Computed values

SrLaPd4As4 (Cmmm) | WC (remark: doubtful: it includes the strain energy of another functional's geometry) | energy of mixing from SrPd2As2 and LaPd2As2 in the I4/mmm structure 1.940 meV/atom